Calculated properties

compound & symmetry & method & calculated minimum vertical gap between the valence and conduction bands [eV] \\
\hline
PbNb2O6 & Pnma & HSE06 & 3.56 \\